Calculated properties

low-density amorphous structure of InGaZnO4 at 5.53 grams per cubic centimetre, Ga atom (bonded to 4 O at 1.82 to 1.87 Å), melt-quench model no. 5, without defects | LAK on r²SCAN geometries (remark: such values missed their lab check; a learned potential made the glass) | NQCC C_Q for Ga-71: 18.0 MHz